The (041) surface of LaPd4Ag in Cmmm was studied in r²SCAN, where its work function equals 3.86 eV.
TaCoSb in F-43m, cubic was studied in r2SCAN, from the Fermi surface, where its average plasma frequency equals 4.18 eV.
a Sr4Sb2Se(130) slab in Pbam, orthorhombic was studied in r2SCAN+rVV10, where its surface energy γ equals 0.69 J/m².
K3Bi2V3O12 in C2/c, monoclinic was studied in r²SCAN, where its G equals 26 GPa and its elastic modulus (E) equals 65 GPa.
Within Boltzmann equation in PET-OMat, on a structure that the potential relaxed and DFT didn't, Fe4B6O13 in I-43m, cubic (temperature: 300, grain: 20) is found to have a coherence (tunnelling) conductivity normalised to total κ_L at 300 K (BTE, MLIP force constants) of 2.72 %, a four-phonon scattering rate normalized to the total rate for heat-carrying phonons at 300 K (BTE with MLP force constants) of 4.1 %, a MFP below which phonons contribute 50% of κ_lat at 300 K (ML potential, BTE) of 100.8 nm, an a-axis lattice thermal conductivity at 300 K (BTE, machine-learned potential) of 17.10 W/mK, a b-axis lattice thermal conductivity at 300 K (machine-learned interatomic potential, phonon BTE) of 17.10 W/mK and a c-axis phonon thermal conductivity κ_ph at T = 300 K (Boltzmann transport equation, MLFF) of 17.10 W/mK.
Within a fit to the RPA's screening (on r2SCAN's bands), ordered Hf0.5Ti0.5NbO3N in P-1, triclinic is found to have a screening parameter μ of 1.46 Å⁻¹.
Within r²SCAN, MnFeNS in Pna21, orthorhombic is found to have a formation energy of -0.57 eV per atom.
Within Boltzmann equation in r2SCAN, with La's mass set to 157.2, hexagonal La2O3 in P-3m1 (temperature: 300, mass of: La, mass: 157.2) is found to have a relative coherence contribution to the lattice thermal conductivity at 300 K (BTE, r2SCAN, one element's mass changed) of 7.00 %, a four-phonon contribution to the total scattering rate of heat-carrying phonons at 300 K with one element's mass modified (BTE, r2SCAN) of 16.0 %, a phonon mean free path at 50% cumulative lattice thermal conductivity at 300 K (BTE, r2SCAN, one element's mass changed) of 12.2 nm, a lattice thermal conductivity along the a axis at 300 K from the Boltzmann transport equation in r2SCAN with the atomic mass of one element changed of 4.06 W/mK, a κ_L along b at 300 K (r2SCAN, phonon BTE, modified mass for one element) of 4.06 W/mK and a κ_ph ∥ c (300 K, phonon BTE, DFT-r2SCAN, modified mass for one element) of 3.94 W/mK.